With r2SCAN meta-GGA, we obtain for Sc2MgIn5 [Amm2] a C_abs/V of a small sphere in water (400–700 nm) of 13 μm²/μm³ and a C_abs/V of a small sphere in water (700–1350 nm) of 3.5 μm²/μm³.

Calculations on Ca2CuSn [P4/mmm] with r2SCAN meta-GGA yield a C_abs/V of a small sphere in water (400–700 nm) of 29 μm²/μm³ and a C_abs/V of a small sphere in water (700–1350 nm) of 3.6 μm²/μm³.